Computed values

antifluorite lithium telluride by HSE06@PBE => computed E$_g$ (direct) 3.932 eV